With OFR2, we obtain for Ti2Mo2C3 [C2/m] (remark: doubtful: it includes the strain energy of another functional's geometry) an energy of formation of -0.67 eV per atom. With vdW-DF3-opt1, we obtain for NaRb2TlCl6 [R-3] an energy of formation of -1.65 eV per atom. With r2SCAN, we obtain for AgAu2TlTiS4 [P-42m] an energy of formation of -0.57 eV per atom. Calculations on NaZr2AsTe2 [R-3m] with HSE06 yield an energy of formation of -1.22 eV per atom.